First-principles data

Compound & Space group & Method & Remark & Calculated band gap [eV] \\
\hline
PuCu2Si2 & I4/mmm & HSE12s & not the ground state & 0.00 \\